Calculated properties

crystal & system & theory & remark & result \\
\hline
one Pt atom on free-standing monolayer 1H-MoSe2 with one Se vacancy in the upper face & - & HSE06+rVV10 on r²SCAN+rVV10 geometries & the same calculation in r2SCAN+rVV10 missed its lab check & E$_{bind}$ at the most favourable binding site, free-atom reference, positive when bound 5.82 eV; saddle-point energy for permeation relative to the free atom -1.58 eV; energy relative to an adatom on the pristine sheet at its deepest site -2.98 eV; energy change from an adatom on the pristine sheet to the transition state for crossing the sheet 1.26 eV \\
native copper oxide modeled as Cu$_2$O(100) with 5.6 bridging OH nm⁻² & reaction Ta(NMe2)5 → Ta(NMe2)4* + NMe2* (with further changes of bonds; Ta(NMe2)5 = pentakis(dimethylamido)tantalum), cell footprint 1.43 nm², gas pressure set to 10 Pa & transition-state theory on optB88-vdW//r²SCAN+rVV10 & r2SCAN+rVV10 missed its lab check on sticking probabilities; other bonds change too; the product can fall back, so it assumes a further step that takes 1 s; the saddle may be that of another motion; with estimated vibrations & base-10 logarithm of the per-site net rate in s⁻¹ at 150 °C, assuming no competing reactions 3.0; base-10 logarithm of the per-site net rate in s⁻¹ at 250 °C, assuming no competing reactions 1.6; base-10 logarithm of the per-site net rate in s⁻¹ at 350 °C, assuming no competing reactions -0.7; base-10 logarithm of the per-site net rate in s⁻¹ at 450 °C, assuming no competing reactions -2.9 \\
Ca-Ti co-doped wurtzite GaN with 16.7% Ca and 16.7% Ti on the cation sites & (0001) epitaxial film, 0% biaxial strain, alloy modeled by one Ga$_{32}$Ca$_8$Ti$_8$N$_{48}$ SQS & r²SCAN+rVV10 & not checked against measurements & c-axis longitudinal acoustic velocity with piezoelectric stiffening 7.08 km/s \\
F⁻ production by DEA to gas-phase OsO$_2$F$_2$ with OsO$_2$F as the neutral fragment & - & ωB97M-V//ωB97X-D3(BJ) & not checked against measurements & thermodynamic energy threshold E$_{thr}$ at 0 K 0.03 eV \\
the reaction Ru(dmpd)* → Ru* + dmpd* on Ru(10-15) & dmpd: 2,4-dimethylpentadienyl & RPBE//rev-vdW-DF2 & an earlier saddle may be higher & reaction barrier measured from the adsorbed reactant 0.39 eV \\
Al$_{0.75}$Sc$_{0.25}$N in the zinc blende structure with beryllium occupying 6.25% of the cation sites and compensating vacancies at 2.08% of the nitrogen sites & zero stress, one Al$_{33}$Sc$_{12}$Be$_3$N$_{47}$ special quasirandom structure (SQS) & LDA & not checked against measurements & ΔE relative to wurtzite 88.6 meV per formula unit \\
Q³ α-cristobalite SiO$_2$(101) surface (4.9 SiOH nm⁻²) & band of the O-H stretch of hydrogen-bonded OH bonded to Si (the highest in wavenumber of 3 such; one mode per cell) at the reacting site after the step O-H* + Si(nPr)(OMe)3 → O-Si(nPr)(OMe)2* + MeOH, 1.6 nm² surface cell & r²SCAN+rVV10 & not checked against measurements; the product may have lower forms & I$_{IR}$ per cell (E ⊥ surface) 11 km/mol \\
amorphous InGaZnO4 of low density (5.24 g/cm³) & O atom (bonded to 2 In and 1 Ga at 1.85 to 2.20 Å), defect-free, quenched sample 2 & LAK on r²SCAN geometries & such values missed their lab check; a learned potential made the glass & ¹⁷O QCC (C_Q) 4.61 MHz \\
isolated neutral Al–V diatomic system & in the lowest electronic state located & scalar-relativistic r²SCAN & - & ε$_{HOMO}$(R = 1.6 Å) -3.50 eV; ε$_{HOMO}$(R = 1.8 Å) -3.75 eV; ε$_{HOMO}$(R = 2 Å) -3.54 eV; ε$_{HOMO}$(R = 2.2 Å) -3.44 eV \\
bare, unpassivated NiSi(010) (space group No. 62, Pnma setting, b shortest) & C atom (bonded to H, C and S, and to Ni of the surface) of intact adsorbed thiophene, 0.89 nm⁻² coverage & PBEsol ΔSCF on r²SCAN+rVV10 geometries & its lab check passed, but had no case like this; the thin slab distorts; the surface is metastable, as it has a lower form & binding energy of the C 1s photoemission line (zero at the Fermi level, calibrated using one measured line) 285.00 eV \\
BC adsorbed at the Ni-terminated (100) face of δ-Ni$_2$Si, with axes b < a < c & - & RPBE//rev-vdW-DF2 & the same calculation in rev-vdW-DF2 missed its lab check & formation energy taking BH$_3$(g), CH$_4$(g) and H$_2$(g) as reference states 2.00 eV \\
periodic (111) heterostructure of alternating SrTiO$_3$ and LaScO$_3$ perovskite layers & 3:1 cation layers per repeat, no external stress & PBEsol & not checked against measurements & energy measured from the phase-separated perovskites 0.75 SrTiO$_3$ + 0.25 LaScO$_3$ 22.8 meV per formula unit \\
In-Ga-O in the amorphous phase (In:Ga at. ratio 1:1) & O atom (neighbours In at 2.12 Å (which has 4 O), In at 2.19 Å (5 O), In at 2.27 Å (7 O), In at 2.28 Å (5 O); 2.64 Å from the defect) at an O vacancy (charge +1; the missing O was bonded to 2 In and 1 Ga; nearest metals Ga at 2.0 Å, In at 2.1 Å, In at 2.2 Å, Ga at 3.7 Å and In at 3.7 Å) & r²SCAN & not checked against measurements; a learned potential made the glass; this form is never the stable one in HSE06 & ¹⁷O Fermi contact term -78.0 MHz; ¹⁷O HFC tensor principal value of least magnitude -65.0 MHz; principal value of A(¹⁷O) with the second-largest magnitude -66.0 MHz; oxygen-17 principal hyperfine parameter A of largest magnitude -102 MHz \\
W(110) (clean surface) & reaction Hf(OiPr)4 → C12H27HfO4* + H* (by C-H scission; Hf(OiPr)4 = tetraisopropoxohafnium) at a full inhibitor layer of butanethiol (bound by BuSH → C4H9* + S* + ½ H2; 2.7 per nm²), less one molecule per cell,, cell footprint 1.48 nm², gas pressure set to 10 Pa & transition-state theory on rev-vdW-DF2//r²SCAN+rVV10 & not checked against measurements; a higher saddle may lie on the way; an unconfirmed saddle; assumes that the H is carried off; no path to this product was searched; the inhibitors move aside, over an unknown barrier; with estimated vibrations & base-10 logarithm of the per-site net rate in s⁻¹ at 150 °C, assuming no competing reactions -0.7; base-10 logarithm of the per-site net rate in s⁻¹ at 250 °C, assuming no competing reactions 0.3; base-10 logarithm of the per-site net rate in s⁻¹ at 350 °C, assuming no competing reactions -0.8 \\
reaction of the H$_2$PO$_4$⁻ anion with Si(OH)$_2$F–OSi(OH)$_3$ (model compound for SiO$_2$) that cleaves the Si–O linkage in water & 1 M etchant, 3 more waters treated explicitly, associative channel & ωB97M-V/SMD//B3LYP-D4 & this method missed its lab check & Gibbs free energy of the reactant complex relative to the separated reactants at 25 °C -17.7 kJ/mol; Gibbs free energy of the first transition state (Si-O bond formation) relative to the separated reactants at 25 °C 11.2 kJ/mol; G(adduct intermediate) − G(separated reactants) at 25 °C 3.3 kJ/mol; ΔG(TS2, Si–O cleavage + H transfer) vs. separated reactants at 25 °C 32.7 kJ/mol; product-complex free energy at 25 °C, referenced to the free reactants 2.0 kJ/mol \\
reaction Rh(C2H4)2(Cp)* → Rh(cyclo[CCHCHCHCH])(C2H4)2* + H* on Rh(111) precovered with 12.7 H per nm² & supercell area of 1.57 nm² & harmonic transition-state theory on rev-vdW-DF2 & this method missed its lab check on clean surfaces' barriers; any barrier to entering the layer is left out; may be too fast, as any rise to the separated fragments isn't counted & log10 γ (reaction probability per gas-phase collision with the surface, no blocking by the layer, 300 °C) 0.0 \\
adlayer of cod on Al-terminated θ-CuAl2(001) & 1.83 nm² cell, cod: 1,5-cyclooctadiene & r²SCAN+rVV10//rev-vdW-DF2 & not checked against measurements; the surface itself rearranges; at best metastable in rev-vdW-DF2; a forced packing, past saturation & mean energy of adsorption per adsorbed species at 4.4 nm⁻² (more negative = stronger binding, zero = unbound) 0.10 eV \\
bare Cu(111) vs. a-Al$_2$O$_3$ (7.2 OH/nm²) & initial uptake of isopropoxodimethylaluminium after the inhibitor acetic acid (100 Pa; a layer with a one-molecule gap in each cell wherever it stays), precursor partial pressure 10 Pa & transition-state theory on r²SCAN+rVV10 (no better than guessing on published processes) & this method missed its lab check on sticking probabilities; first steps on ideal surfaces, not a film's selectivity; one patch of a glass that a learned potential made; the slab has a lower form; this approach missed its lab check on selectivity; uptake on Al2O3 may be too low; uptake on Cu(111) may be too low & log10 uptake rate on Cu(111) minus log10 uptake rate on Al$_2$O$_3$ at 250 °C 7.2; log10 uptake rate on Cu(111) minus log10 uptake rate on Al$_2$O$_3$ at 350 °C 6.3 \\
CuAu-type InGaAs$_2$ & Ir substituting for Ga ($\mathrm{Ir_{Ga}}$), M$_{tot}$ = 1 μ_B at q = +1, M$_{tot}$ = 2 μ_B at q = 0 & HISS & the spin is unsure; from an extrapolated curve; such barriers missed their lab check, and real ones can be far lower & classical electron capture barrier at charge +1 from the configuration coordinate diagram 0.19 eV; classical hole capture barrier at charge 0 from the configuration coordinate diagram 0.07 eV \\
perovskite SrTiO$_3$ with 1 Zn_Ti and 2 Ta_Ti substitutions in 4 formula units & most favorable arrangement found, cell and ions relaxed, space group P1, pseudo-cubic axes with a ≤ b ≤ c, monodomain fixed-strain response at 0 K & PBEsol & the same calculation in r2SCAN+rVV10 missed its lab check; a very soft mode makes the permittivity uncertain along one axis; functionals disagree over twofold along one direction; functionals disagree on whether it's polar; the cell is polar, so this may be a frozen ferroelectric's response; omits the quantum motion that keeps real SrTiO3 non-polar & lowest principal static dielectric constant 157; second-largest principal static dielectric constant 259; largest principal static dielectric constant 370 \\
*MoOI$_2$ → *MoI$_2$ + *O on t-MoSi$_2$(112) (tetragonal phase, Si-terminated) & - & optB88-vdW//rev-vdW-DF2 & this method puts whole depositions too far uphill & reaction energy relative to isolated adsorbed species, without coadsorbate interactions -0.60 eV \\
4H-SiC & H interstitial defect complexed with a vacant C site ($\mathrm{H_{i}}$–$\mathrm{Va_{C}}$), 4H polytype, charge +1, Cs symmetry, local vibrational mode: the only one, mainly a stretch of Si-H & PBEsol at r²SCAN's lattice & may depend on the cell's size and k-points; rough, as the stretch pulls hard on its neighbours & harmonic frequency ω 1637 cm-1 \\
initially clean NiAl(110) after adsorption of 26.0 H atoms per nm² & 0.92 nm² supercell & r²SCAN+rVV10 & a rebuilt layer, which a real surface needn't reach; from a provisional projection & mean H-Al ICOHP (added H bonded to 1 Al and 1 Ni) -3.24 eV; mean H-Al bond order ICOBI (added H bonded to 1 Al and 1 Ni) 0.42; mean H-Ni ICOHP (added H bonded to 1 Al and 1 Ni) -1.68 eV; mean H-Ni bond order ICOBI (added H bonded to 1 Al and 1 Ni) 0.23 \\
Si$_{0.5}$Ge$_{0.5}$(100)-(2×1) with one Cl per dimer atom & etch step (*Si)SiCl3 + Cl(g) → *Si• + SiCl4(g) (Cl• breaking the last Si-Si back bond; once the site has reacted with 2 Cl2), 1.22 nm² supercell & transition-state theory on RPBE//r²SCAN+rVV10 & r2SCAN+rVV10 missed its lab check on barriers; includes the strain of a crowded layer; one random arrangement of the alloy; semilocal DFT tends to lower or remove radicals' barriers; without the halogen atom's spin-orbit coupling & log10 of the gas-surface reaction rate per open site in s⁻¹ at 1 Torr and 25 °C, gas phase as the initial state -2.5; log10 of the gas-surface reaction rate per open site in s⁻¹ at 1 Torr and 250 °C, gas phase as the initial state 0.4; log10 of the gas-surface reaction rate per open site in s⁻¹ at 1 Torr and 600 °C, gas phase as the initial state 2.0 \\
NH$_2$/NH-terminated amorphous Si$_3$N$_4$ (4.3 NH$_2$/nm², 4.3 NH/nm²) & reaction [C2H3O2]* + Ru(dmpd)2 → dmpd* + [C2H3O2]Ru(dmpd) (Ru(dmpd)2 = bis(2,4-dimethylpentadienyl)ruthenium) at a full inhibitor layer of acetic acid (bound by AcOH + NH2* → C2H3O2* + NH3; 4.3 per nm²), less one molecule per cell,, cell footprint 1.16 nm², gas pressure set to 10 Pa & transition-state theory on rev-vdW-DF2//r²SCAN+rVV10 & not checked against measurements; from a constrained structure, not a true saddle; its edge-sharing tetrahedra may be unusually reactive; one patch of a glass that a learned potential made; the final products' energy is unknown; the slab has a lower form; with estimated vibrations & base-10 logarithm of the per-site net rate in s⁻¹ at 150 °C, assuming no competing reactions -47.7; base-10 logarithm of the per-site net rate in s⁻¹ at 250 °C, assuming no competing reactions -39.0; base-10 logarithm of the per-site net rate in s⁻¹ at 350 °C, assuming no competing reactions -33.1 \\
adsorbed atomic N on (2×1) Si(100) in which every dimer has one OH at one end and one H at the other, the OH ends all on the same side of the row & adsorbate density 0.85 nm^-2 & r²SCAN+rVV10 & the gap nearly closes, so it's sensitive to the cell and method; a bond of the surface opens & substrate deformation energy E$_{def}$,sub 1.17 eV; interaction term of the adsorption energy, with adsorbate and surface in their deformed geometries -6.12 eV; E$_{ads}$,nl (nonlocal dispersion part of the adsorption energy) -0.08 eV; zero-point energy change upon adsorption (ΔZPE) 0.10 eV; maximum harmonic frequency of the adsorbate 1119 cm-1 \\
CHCCHO(ads) on Co(0001) & - & rev-vdW-DF2 & this method missed its lab check & adsorbate binding energy (negative = attractive) -3.42 eV; formation energy taking CH$_4$(g), H$_2$O(g) and H$_2$(g) as reference states 3.51 eV \\
amorphous In-Sn-Zn oxide (In:Sn:Zn = 3:1:2) & - & HSE06 & a learned potential made the glass; not checked against measurements & relative contribution of In orbitals to the top valence state 3 %; relative contribution of Sn orbitals to the top valence state 1 %; relative contribution of Zn orbitals to the top valence state 11 %; relative contribution of O orbitals to the top valence state 85 % \\
wurtzite AlN with 16.7% B on the cation sublattice, the B atoms filling neighboring basal planes in turn & Al$_{40}$B$_8$N$_{48}$ cell at its equilibrium lattice parameters & PBEsol & - & c-axis longitudinal acoustic velocity with piezoelectric stiffening 11.20 km/s \\
InMe2(OiPr) adsorbed on bare Cu(111) & coverage 0.67 × 10¹⁴ cm⁻², molecular state & rev-vdW-DF2 & at best metastable, as a reacted form is lower in r2SCAN+rVV10 & shortest interfacial In-Cu bond, adsorbate In to substrate Cu 2.69 angstrom \\
clean GaN(10-10) & neutral Ca atom on Ga's site, 1.32 nm² cell & rev-vdW-DF2//r²SCAN+rVV10 & r2SCAN+rVV10 missed its lab check & E$_{seg}$(6→2), negative = favourable -0.35 eV; E(layer 3) − E(layer 6) -0.55 eV; layer-6-to-layer-4 segregation energy, negative values favour segregation -0.13 eV \\
a-Ta$_2$O$_5$ (4.7 OH/nm²) & reaction OH* + BuSH → SBu* + H2O (BuSH = butanethiol), cell footprint 1.27 nm², gas pressure set to 10 Pa & transition-state theory on rev-vdW-DF2//r²SCAN+rVV10 & this method missed its lab check on sticking probabilities; a lower path may exist; one patch of a glass that a learned potential made; the slab has a lower form & Arrhenius parameter E$_a$ for the rate constant from the adsorbed state at 250 °C 1.02 eV; log10 of the forward rate constant from the adsorbed state (s⁻¹) at 250 °C 2.5; log10 of the reverse rate constant in s⁻¹ at 250 °C 7.5; decadic logarithm of the reaction probability per incident molecule at 250 °C -5.9 \\